| Crystal | Symmetry | System | Theory | Remark | Result |
|---|---|---|---|---|---|
| cubic niobium nitride (NbN) | Fm-3m, cubic | stretched along [211], otherwise unconstrained | r2SCAN | in r2SCAN the structure is unstable, or nearly so, even before it's strained | transverse strain perpendicular to the loading direction and to [01-1] at 1% tensile strain -0.5 %; transverse strain perpendicular to the loading direction and to [01-1] at 2.5% tensile strain -1.1 %; transverse strain perpendicular to the loading direction and to [01-1] at 5% tensile strain -2.2 %; transverse strain perpendicular to the loading direction and to [01-1] at 7.5% tensile strain -3.3 %; transverse strain perpendicular to the loading direction and to [01-1] at 10% tensile strain -4.7 %; transverse strain perpendicular to the loading direction and to [01-1] at 12.5% tensile strain -6.0 % |
| rhombohedral GeTe | R3m, rhombohedral | polar rhombohedral phase, uniaxial tensile stress along [10-11], lateral stresses relaxed | r2SCAN | - | [-12-10] lateral strain at a longitudinal tensile strain of 13.8% -4.2 %; [-12-10] lateral strain at a longitudinal tensile strain of 15% -4.3 %; [-12-10] lateral strain at a longitudinal tensile strain of 17.5% -4.4 % |
| hexagonal Si | P6_3/mmc, hexagonal | hexagonal-diamond structure, in tension along [10-10], other stresses relaxed | r2SCAN | - | [-12-10] lateral strain at a longitudinal tensile strain of 15% -2.7 %; [-12-10] lateral strain at a longitudinal tensile strain of 17.5% -3.1 %; [-12-10] lateral strain at a longitudinal tensile strain of 20% -3.9 %; [-12-10] lateral strain at a longitudinal tensile strain of 22.5% -4.9 %; [-12-10] lateral strain at a longitudinal tensile strain of 25% -5.9 %; [-12-10] lateral strain at a longitudinal tensile strain of 27.5% -6.9 % |
| cubic Ta | Im-3m, cubic | stretched along [110], otherwise unconstrained | r2SCAN | past the first instability in r2SCAN | transverse strain perpendicular to the loading direction and to [001] at 7.5% tensile strain -0.8 % |
| Mo | Im-3m, cubic | ordered substitutional alloy with As occupying 1/16 of the Mo sites, uncharged Mo15As ordered cell, symmetry Pm-3m, pulled along [100] under uniaxial stress | r2SCAN | - | [010] lateral strain at a longitudinal tensile strain of 13.4% -4.0 %; [010] lateral strain at a longitudinal tensile strain of 15% -4.6 %; [010] lateral strain at a longitudinal tensile strain of 17.5% -5.8 % |
| tetragonal intermetallic NbAl3 | I4/mmm, tetragonal | D0₂₂, [100] uniaxial compression, all other stress components zero | r2SCAN | - | transverse strain ε_⊥ orthogonal to [010] and the load under an applied compressive strain of 0.8% 0.1 %; transverse strain ε_⊥ orthogonal to [010] and the load under an applied compressive strain of 2% 0.3 %; transverse strain ε_⊥ orthogonal to [010] and the load under an applied compressive strain of 4% 0.6 %; transverse strain ε_⊥ orthogonal to [010] and the load under an applied compressive strain of 6% 0.9 %; transverse strain ε_⊥ orthogonal to [010] and the load under an applied compressive strain of 8% 1.4 %; transverse strain ε_⊥ orthogonal to [010] and the load under an applied compressive strain of 10% 2.0 % |
| Ti2AlC | P63/mmc | MAX-phase structure, in tension along [10-10], other stresses relaxed | r2SCAN | past the first instability in r2SCAN | transverse strain perpendicular to the loading direction and to [-12-10] at 15% tensile strain -2.7 %; transverse strain perpendicular to the loading direction and to [-12-10] at 17.5% tensile strain -3.2 %; transverse strain perpendicular to the loading direction and to [-12-10] at 20% tensile strain -3.8 %; transverse strain perpendicular to the loading direction and to [-12-10] at 22.5% tensile strain -4.5 %; transverse strain perpendicular to the loading direction and to [-12-10] at 25% tensile strain -5.7 % |
| Ru | P6_3/mmc, hexagonal | ordered substitutional alloy with Ti occupying 1/16 of the Ru sites, cell formula Ru15Ti, SG P-6m2, charge 0, tensile axis [0001], other σ_ij = 0 | r2SCAN | run without spin, though a magnetic state lies lower at the highest stress | [2-1-10] lateral strain at a longitudinal tensile strain of 15% -2.8 % |
| InN | P63mc | wurtzite structure, in tension along [0001], other stresses relaxed | r2SCAN | - | [2-1-10] lateral strain at a longitudinal tensile strain of 20% -1.8 % |
| gallium arsenide (GaAs) | F-43m, cubic | ordered substitutional alloy with Mn occupying 1/8 of the Ga sites, cell formula Ga7MnAs8, SG F-43m, charge 0, tensile axis [111], other σ_ij = 0 | r2SCAN | - | [1-10] lateral strain at a longitudinal tensile strain of 15% -2.2 %; [1-10] lateral strain at a longitudinal tensile strain of 16.6% -2.3 %; [1-10] lateral strain at a longitudinal tensile strain of 17.5% -2.2 %; [1-10] lateral strain at a longitudinal tensile strain of 18.8% -2.2 %; [1-10] lateral strain at a longitudinal tensile strain of 20% -2.2 % |
| orthorhombic platinum silicide (PtSi) | Pnma, orthorhombic | MnP-type phase, cell edges b < a < c, stretched along [010] with zero transverse and shear stresses | r2SCAN | in r2SCAN the structure is unstable, or nearly so, even before it's strained | transverse strain perpendicular to the loading direction and to [100] at 1% tensile strain -0.4 %; transverse strain perpendicular to the loading direction and to [100] at 2.5% tensile strain -1.0 %; transverse strain perpendicular to the loading direction and to [100] at 5% tensile strain -2.0 %; transverse strain perpendicular to the loading direction and to [100] at 7.5% tensile strain -3.0 %; transverse strain perpendicular to the loading direction and to [100] at 10% tensile strain -4.2 %; transverse strain perpendicular to the loading direction and to [100] at 12.5% tensile strain -5.4 % |
| tetragonal intermetallic VAl3 | I4/mmm, tetragonal | D0₂₂, uniaxial tension along [110], other stresses relaxed | r2SCAN | - | transverse strain perpendicular to the loading direction and to [001] at 15% tensile strain -0.6 %; transverse strain perpendicular to the loading direction and to [001] at 17.5% tensile strain -0.7 %; transverse strain perpendicular to the loading direction and to [001] at 20% tensile strain -0.7 %; transverse strain perpendicular to the loading direction and to [001] at 22.5% tensile strain -0.8 % |
| Ge | Fd-3m | ordered alloy with Zn on 1 of 16 Ge sites, neutral Ge15Zn cell of symmetry F-43m, in tension along [111], other stresses relaxed | r2SCAN | - | [1-10] lateral strain at a longitudinal tensile strain of 15% -2.2 %; [1-10] lateral strain at a longitudinal tensile strain of 17.5% -2.4 %; [1-10] lateral strain at a longitudinal tensile strain of 20% -2.7 %; [1-10] lateral strain at a longitudinal tensile strain of 22.5% -3.0 % |
| cubic intermetallic CoAl | Pm-3m, cubic | stretched along [221], otherwise unconstrained | r2SCAN | run without spin, though a magnetic state lies lower at the highest stress | transverse strain perpendicular to the loading direction and to [1-10] at 1% tensile strain -0.3 %; transverse strain perpendicular to the loading direction and to [1-10] at 2.5% tensile strain -0.6 %; transverse strain perpendicular to the loading direction and to [1-10] at 5% tensile strain -1.2 %; transverse strain perpendicular to the loading direction and to [1-10] at 7.5% tensile strain -1.7 %; transverse strain perpendicular to the loading direction and to [1-10] at 10% tensile strain -2.2 %; transverse strain perpendicular to the loading direction and to [1-10] at 12.5% tensile strain -2.8 % |
| cubic Co | Fm-3m, cubic | stretched along [100], otherwise unconstrained | PBEsol | past the first instability in PBEsol | [010] lateral strain at a longitudinal tensile strain of 15% -3.8 %; [010] lateral strain at a longitudinal tensile strain of 17.5% -4.2 %; [010] lateral strain at a longitudinal tensile strain of 20% -4.5 %; [010] lateral strain at a longitudinal tensile strain of 22.5% -4.8 %; [010] lateral strain at a longitudinal tensile strain of 25% -5.2 %; [010] lateral strain at a longitudinal tensile strain of 27.5% -5.5 % |
| KTaO3 | Pm-3m | cubic perovskite structure, in tension along [111], other stresses relaxed | r2SCAN | run without spin, though a magnetic state lies lower at the highest stress; past the first instability in r2SCAN | transverse strain perpendicular to the loading direction and to [1-10] at 15% tensile strain -3.6 %; transverse strain perpendicular to the loading direction and to [1-10] at 17.5% tensile strain -4.0 %; transverse strain perpendicular to the loading direction and to [1-10] at 20% tensile strain -4.5 %; transverse strain perpendicular to the loading direction and to [1-10] at 22.5% tensile strain -4.8 %; transverse strain perpendicular to the loading direction and to [1-10] at 25% tensile strain -5.2 %; transverse strain perpendicular to the loading direction and to [1-10] at 27.5% tensile strain -5.4 % |